DFT results

Ti replacing B (Ti_B) in c-BAs (neutral charge state, 1 unpaired electron, off-site Ti, resembling a vacancy–interstitial pair, defect concentration 1 × 10²⁰ cm⁻³) was studied in r²SCAN + T-matrix and Boltzmann transport (remark: this method missed its lab check; leaves out scattering by the defect's spin or reorientation; rough, as its electronic state depends on the k-points), where its average phonon-defect scattering rate at 1.5 THz due to the mass difference only equals 0.059 ns⁻¹, its average phonon-defect scattering rate at 2 THz due to the mass difference only equals 0.21 ns⁻¹, its average phonon-defect scattering rate at 3 THz due to the mass difference only equals 1.5 ns⁻¹, its average phonon-defect scattering rate at 4 THz due to the mass difference only equals 9.8 ns⁻¹, its average phonon-defect scattering rate at 6 THz due to the mass difference only equals 12 ns⁻¹ and its average phonon-defect scattering rate at 8 THz due to the mass difference only equals 4.6 ns⁻¹.

Within CCSD(T)//ωB97X-D3(BJ), the gas-phase reaction e + TiF2Cl → TiFCl + F⁺ + 2e (remark: not checked against measurements) is found to have a thermodynamic energy threshold E_thr at 0 K of 23.71 eV.

Within RPBE on r²SCAN geometries, Ni substituting for Ta at the unstable stacking fault for 1/2[1-11] slip on (110) in Ta (Im-3m, no. 229) (remark: not checked against measurements) is found to have a segregation energy at the site closest to the fault plane (negative = bound) of -0.072 eV.

Within ωB97M-V//ωB97X-D3(BJ), gaseous IrH(PF3)3 (name: hydridotris(trifluorophosphine)iridium) is found to have a ΔE for cation relaxation from the neutral equilibrium structure of -0.67 eV and a change in anion energy upon geometry optimization from the neutral structure of -0.84 eV.